First-principles data

According to HSE06, Ge33.5Se66.5 glass (remark: a learned potential made the glass) has a calculated gap without tail states of 2.17 eV.
At the r2SCAN+D3 level, As50.5Se49.5 glass (remark: a learned potential made the glass) shows a calculated gap without tail states of 1.63 eV.
According to HSE06, As24Ge12Se64 glass (remark: a learned potential made the glass) has a calculated gap without tail states of 2.29 eV.
At the HSE06 level, amorphous Si15Se85 (remark: a learned potential made the glass) shows a calculated gap without tail states of 2.47 eV.
According to HSE06, As48Sb11.5Se40.5 glass (remark: a learned potential made the glass) has a calculated gap without tail states of 1.89 eV.
At the HSE06 level, As24Sb12Se11.3Si10Te42.7 glass (remark: a learned potential made the glass) shows a calculated gap without tail states of 1.63 eV.
According to r2SCAN+D3, Ge24S13.4Sb22Si6Te34.6 glass (remark: a learned potential made the glass) has a calculated gap without tail states of 1.14 eV.
According to HSE06, amorphous Ge31Sb11Se42.9Te15.1 (remark: a learned potential made the glass) has a calculated gap without tail states of 1.76 eV.
At the r2SCAN+D3 level, As48Ge6Se46 glass (remark: a learned potential made the glass) shows a calculated gap without tail states of 1.63 eV.
At the HSE06 level, As27Se13.1Te59.9 glass (remark: a learned potential made the glass) shows a calculated gap without tail states of 1.45 eV.
At the HSE06 level, Ge18Te82 glass (remark: a learned potential made the glass) shows a calculated gap without tail states of 1.23 eV.
According to HSE06, As27Ge6Sb10Se10.3Te46.7 glass (remark: a learned potential made the glass) has a calculated gap without tail states of 1.37 eV.
According to HSE06, amorphous Ge39Si10S31.6Se19.4 (remark: a learned potential made the glass) has a calculated gap without tail states of 2.00 eV.
At the r2SCAN+D3 level, Ga15Ge37Se48 glass (remark: a learned potential made the glass) shows a calculated gap without tail states of 1.55 eV.
According to HSE06, Ge37Sb10Se46Si7 glass (remark: a learned potential made the glass) has a calculated gap without tail states of 1.74 eV.
At the HSE06 level, amorphous As47Se53 (remark: a learned potential made the glass) shows a calculated gap without tail states of 2.10 eV.
At the HSE06 level, amorphous As31Ge18S43.9Te7.1 (remark: a learned potential made the glass) shows a calculated gap without tail states of 2.28 eV.
At the HSE06 level, Ge0.2Se0.8 glass (remark: a learned potential made the glass) shows a calculated gap without tail states of 2.41 eV.